Calculated properties

1. tin substituting for gallium near the interface of amorphous SiO2 on amorphous InGaZnO4, model 2, 3.5 Å into the amorphous InGaZnO4 from interface 1, at a site bonded to 4 O, Fermi level at the VBM of amorphous InGaZnO4, against grey Sn and α-Ga: HISS (remark: one site in one model; a hybrid's energy for a metal is a doubtful reference; not checked against measurements) formation energy for a defect charge of +1 -1.04 eV
2. Al on Zn's site near the interface of amorphous Al2O3 on amorphous InGaZn4O7, 6.9 Å into the amorphous InGaZn4O7 from interface 2, at a site bonded to 4 O, Fermi level at the VBM of amorphous InGaZn4O7, against fcc Al and hcp Zn: r2SCAN (remark: one site in one model; not checked against measurements) formation energy for a defect charge of +1 -5.20 eV
3. cyclo-CH2CH2CH2CH2CH2CH adsorption structure on Ir(100): r²SCAN+rVV10//rev-vdW-DF2 (remark: the same calculation in rev-vdW-DF2 missed its lab check) E_f (vs. CH4(g), H2(g)) 3.73 eV
4. fluorine interstitial (F_i) in low-density amorphous InGaZnO4, density 4.75 g/cc, site where it relaxes to a fluoride ion in charge state -1, F coordinated to two In atoms at 2.10 and 2.23 Å, EF at the CBM, relative to ½F2: HSE06 (relaxed in HSE06) (remark: a learned potential made the glass; not checked against measurements; one site in one model; includes a lasting rearrangement of the glass) energy of formation for charge state -1 -3.92 eV
5. carbon vacancy near the interface of SiO2 with the two polar faces of 4H-SiC in model 3, 3.2 Å into the 4H-SiC from interface 2, the C face, (000-1), of 4H-SiC against SiO2, at a site bonded to 4 Si, Fermi level at the VBM of 4H-SiC, against graphite: HSE06 (remark: one site in one model; a nearby site is lower; a lower state of another sort isn't counted; not checked against measurements) formation energy for a defect charge of +1 3.15 eV
6. HCO on Al-terminated D0₂₃-ZrAl3(110): r²SCAN+rVV10//rev-vdW-DF2 (remark: the same calculation in rev-vdW-DF2 missed its lab check) ΔE_form with CH4, H2O and H2 gases as the energy reference 1.38 eV
7. interstitial hydrogen near the interface of a HfO2 layer on In-terminated InP(001), 4.3 Å into the amorphous HfO2 from interface 1, the upper cation-terminated (001) face of InP against HfO2, bonded to 1 O at charge +1, bonded to 3 Hf at charge -1, Fermi level at the VBM of InP, against H2 molecules: HISS (remark: one site in one model; its depth differs with its charge; not checked against measurements) formation energy for a defect charge of -1 2.64 eV
8. adsorbed Mo(NH2)(PF3) on β-phase Mo2N(001) with a mixed Mo–N termination: RPBE//rev-vdW-DF2 (remark: the same calculation in rev-vdW-DF2 missed its lab check; some starts fell apart, so it may be short-lived) energy of formation from Mo(s), HF(g), PH3(g), NH3(g) and H2(g) -1.13 eV